compound	space group	method	bulk modulus [GPa]
TiMoPdSi3	Amm2, No. 38	MACE-MPA-0 (machine-learned potential)	141